Simulation summary

monoclinic ordered Ge0.5Si2.5N4 in Pm, neutral lithium in an interstitial position (Li_i), 28-atom host supercell
functional: r2SCAN
largest displacement magnitude among host-lattice atoms: 0.256 Å